{"compound": "cubic CsO4Cl", "system": "under biaxial strain of +3.6% in the (111) plane", "method": "revPBE", "remark": "without LO-TO splitting", "highest zone-center phonon frequency [cm-1]": 1004}